hexagonal MgCdZnSe3 (P63mc); HSE06; effective mass of electrons 0.14 m₀
orthorhombic Cu2PtNiAl4 (Imma); r²SCAN; ρ_calc 7.791 g cm⁻³; average nearest-neighbor distance 2.523 Å; unit cell dimension a 5.995 Å; unit-cell parameter b 8.331 Å; unit-cell parameter c 8.344 Å
orthorhombic Ge4H11NO2Te (Pmn21); r2SCAN+D3(BJ); formation enthalpy -0.01 eV atom⁻¹
monoclinic Ni3Ag2Cu2 (C2/m), lattice parameters set to Pd3Ag2Cu2 values; LDA; calculated energy gap 0.00 eV
Ba2H3Br (P-3m1); HSE06 (remark: doubtful); hole conductivity effective mass (directional harmonic mean) 0.407 m₀
Mn5Si2Al (I4/mmm); HISS; calculated energy gap 0.00 eV
rhombohedral NbSeSH (R3m), -1.5% [11-20] uniaxial strain; HSE06+D3; ⟨ε⊥⟩ 0.299 %
monoclinic La2TaNbN4O2 (Pm), lattice parameters set to Y2TaNbN4O2 values; HSE06; calculated energy gap 3.08 eV
monoclinic PbHfO3 (lead hafnate) (P21/m), lattice parameters set to PbTiO3 values; r²SCAN; average nearest-neighbor distance 2.009 Å; average distance from the Hf site to its 5 nearest neighbors 2.017 Å
trigonal MgIr2Sn2 (P-3m1); GGA-PBEsol; cell volume per atom 18.6 Å3/atom
trigonal InGa3Sb2As2 (P3m1), +3.6% [1-100] uniaxial strain; SG4; cell volume per atom 27.3 Å3/atom
HfRh2P2 (P-3m1); PET-OMat-S (machine-learned potential); cell volume per atom 15.7 Å3/atom
Sr2Rh4CuSb3 (P-4m2); r²SCAN; unit cell dimension a 4.414 Å; unit-cell parameter c 10.75 Å; ρ_calc 8.053 g cm⁻³; average nearest-neighbor distance 2.750 Å
monoclinic SnPtS3Se (Pm); r2SCAN+rVV10; unit cell dimension a 5.665 Å; unit-cell parameter b 3.659 Å; unit-cell parameter c 6.297 Å; ρ_calc 6.220 g cm⁻³; average nearest-neighbor distance 2.442 Å; conventional unit cell angle β 90.14 degrees
orthorhombic B3AlAs4 (Amm2); r²SCAN; calculated Eg^dir 0.929 eV
cubic MnRuRhGe (F-43m); LDA; formation enthalpy -0.22 eV atom⁻¹
CaLaAgSe3 (P21/m); PET-MAD-S 1.6 (machine-learned potential); lowest zone-centre optic mode frequency (negative when imaginary) 42.44 cm-1
orthorhombic Cu2Au3Sn (Cmmm); HSE12s; bulk modulus K 113 GPa
cubic AlTe (aluminum monotelluride) (Fm-3m), lattice parameters set to InTe values; N12-SX; density of states within about 0.2 eV of the Fermi energy 0.462 states/eV per atom; mean Fermi velocity ⟨vF⟩ 9.818 10⁵ m/s
Zr4Ti4CuAg3 (Cm), +3% biaxial strain in the (010) plane, other dimensions held; PET-OMat-S (machine-learned potential); E_strain 21.94 meV per atom; average in-plane normal stress (+ tensile, − compressive) 5.779 GPa
rhombohedral Hf2InN (R-3m); WC (remark: doubtful: it includes the strain energy of another functional's geometry); formation enthalpy -1.22 eV atom⁻¹
SeO2 (P212121), +1.2% shear strain between [100] and [001]; HSE06+D3; calculated Eg^dir 4.861 eV; hole conductivity effective mass (directional harmonic mean) 4.880 m₀; E_strain 0.109 meV per atom; shear stress τ 0.191 GPa
orthorhombic Ti5CrMn6 (Immm), -1.5% [010] uniaxial strain; GGA-PBEsol; cell volume per atom 12.2 Å3/atom
pyrochlore Y2Mo2O7, at a pressure of 10 GPa; r²SCAN; calculated energy gap 0.00 eV
rhombohedral ZrTi6Sn4 (R-3m); r²SCAN; cell volume per atom 19.3 Å3/atom
orthorhombic Cr2Se2ClI (Pmm2), +3% equibiaxial strain in (001); rev-vdW-DF2; maximum local spin moment 3.036 Bohr magnetons; E_strain 14.51 meV per atom; average in-plane normal stress (+ tensile, − compressive) 3.157 GPa
hexagonal Co4ZnGaN2 (P-6m2); r²SCAN; cell volume per atom 10.0 Å3/atom
MnGe2SSe2 (Imm2); r²SCAN; cell volume per atom 20.9 Å3/atom
trigonal TiZr3S4Se4 (P3m1); rVV10; density of states within about 0.4 eV of the Fermi energy 0.449 states/eV per atom; GH 14.99 GPa; Hill Young's modulus EH 39.94 GPa; C11 118.4 GPa; C12 47.86 GPa; C13 16.14 GPa
orthorhombic IrCo3Ni (Imm2); PET-OMat-S (machine-learned potential); bulk modulus K 155 GPa
RbK2P (P4/mmm), P4/mmm order with 67% unlike pairs; r2SCAN+SOC (remark: doubtful: it includes the strain energy of another functional's geometry); formation enthalpy -0.07 eV atom⁻¹
cubic ZnHg3S4 (P-43m); r²SCAN; cell volume per atom 24.3 Å3/atom